Computed values

We ran DFT-r2SCAN on Mg2PdBi2 (Ibam) and found that its per-atom electron population of the occupied Pd(4d) states is 9.5, its Pd 4d-band center vs. E_F (occupied states) is -3.38 eV, its per-atom electron population of the occupied Bi(6s) states is 1.9, its Bi 6s-band center vs. E_F (occupied states) is -10.97 eV, its per-atom electron population of the occupied Bi(6p) states is 4.0 and its Bi 6p-band center vs. E_F (occupied states) is -2.56 eV.

We ran r²SCAN+U on triclinic Ba5V5O14 (No. 1) and found that its total magnetic moment per atom is 0.29 μB per atom.

When orthorhombic FrBi2F7 (No. 65) is calculated with DFT-r2SCAN, the E_form is -2.68 eV atom⁻¹.

When tetragonal CaNiAs (No. 109) is calculated with DFT-r2SCAN, the ⟨V_Bader⟩(Ca) is 13.4 Å³, the ⟨V_Bader⟩(Ni) is 17.9 Å³ and the ⟨V_Bader⟩(As) is 25.7 Å³.